Computed values

Compound	Space group	Theory	Elastic stiffness c44 [GPa]
Mn-Fe compound MnFe2	P-3m1	MEAM (force field)	62.99